crystal	space group	system	functional	remark	result
single gas-phase pair of neutral Kr and Os atoms	-	lowest electronic state found, the interaction energy over the bare nuclei's repulsion	scalar-relativistic r2SCAN	not checked against measurements; lacks spin-orbit coupling, which matters here	screening function φ(3 Å) 1.18e-06; screening function φ(3.25 Å) -1.94e-06
Al	Fm-3m	step along [010] on the (100) surface, unreconstructed, one layer high	RPBE on rescaled PBEsol geometries	the same calculation in r2SCAN+rVV10 missed its lab check; not converged with the slab's thickness or the k-mesh	step energy anisotropy β(this step)/β(step ∥ [011]) 1.46; isolated-step energy per unit length (extrapolated from terrace widths of 6.0 to 14.1 Å) 48.2 meV/Å
amorphous Al2O3 with 7.2 OH groups/nm²	-	surface O atom (bonded to 2 H and Al; donating an H bond to I; 0.1 Å below the adsorbate-free surface's top heavy atom) beside reacted HI (split into I (with no bond to the surface) and H (on O)), coverage 0.90 per nm²	HSE06 ΔSCF on r2SCAN+rVV10 geometries	its lab check passed, but had no case like this; one small patch, and a learned potential made the glass; the surface is metastable, as it has a lower form; other products may be lower	E_B(O 1s) (adsorbate-free surface E_vac = 0, calibrated to one experimental line) 539.42 eV; O 1s relative binding energy (substrate line set to zero) 3.43 eV
In2O3(111) (bixbyite, hydroxylated, bridging OH: 3.4 nm⁻²)	-	N atom (in C6H6N; bonded to H and C, and to In of the surface) of the adsorbed product of the step OH* + aniline → NHPh* + H2O, coverage 0.56 per nm²	HSE06 ΔSCF on r2SCAN+rVV10 geometries	the product may have lower forms	E_B(N 1s) (adsorbate-free surface E_vac = 0, calibrated to one experimental line) 401.86 eV
180° domain wall on the (100) plane of Pca2_1 ZrO2	-	with the tetragonal pattern reversed and the polar layers in register, at +2% biaxial strain across the polar axis	r2SCAN+rVV10	not checked against measurements	DW energy 316.1 mJ/m²; barrier for the whole domain wall to move one step, with oxygen crossing the cation plane 16.3 mJ/m²; field that removes the barrier for the whole wall to move at 0 K (with oxygen crossing the cation plane) 1.7 MV/cm; change in polarisation across the wall, with O crossing the cation plane 139.9 μC/cm2; dilatation normal to the domain wall -12 pm
otherwise bare amorphous InGaZnO4 slab carrying 7.7 adsorbed HBr per nm²	-	1.16 nm² cell	r2SCAN+rVV10	a rebuilt layer, which a real surface needn't reach; one patch of a glass that a learned potential made	q_H from Bader charge analysis, averaged over added H with 1 O in the first coordination shell 0.61 e; mean H-O bond length for added H bonded to 1 O 0.979 Å
TiO2 in the rutile structure with Al on 2 of the Ti sites and 1 O site left vacant in 8 formula units	-	lowest arrangement found, stress-free, space group Cm, the ideal rutile cell's axes a ≤ b, single domain at 0 K and fixed strain	r2SCAN+rVV10 with PBEsol's Born charges and ε∞	this method missed its lab check; a lower form of the rutile cell exists; undoped rutile TiO2 comes out much too soft	smallest principal static dielectric constant ε_s,min 28.0; second-largest eigenvalue of the total (electronic + ionic) dielectric tensor 30.2; max. principal static k-value 67.7
the gas-phase ion-pair formation e⁻ + Ir(NH2) → Ir⁺ + NH2⁻ + e⁻	-	-	CCSD(T)//ωB97X-D3(BJ)	not checked against measurements; a ground state's spin is unsure	0 K thermochemical threshold energy 11.05 eV